Crystal	Functional	Remark	Result
CaGeN2(001) [I-42d] with a GaN(11-20) [P63mc] overlayer	r2SCAN+rVV10 with HSE06 band edges	-	E_v(GaN) - E_v(CaGeN2) 0.596 eV; E_c(GaN) - E_c(CaGeN2) -0.214 eV
Cu3Hf gate electrode on ZrO2	r2SCAN with HSE06 band edges	a learned potential made the glass; doubtful	E_F − E_v at the interface 4.04 eV